Calculated properties

According to LDA, ordered Hf₀.₅Ti₀.₅C in P4/mmm, No. 123 has an electronic DOS in a window of about ±0.2 eV centered on the Fermi energy of 0.150 states/eV per atom.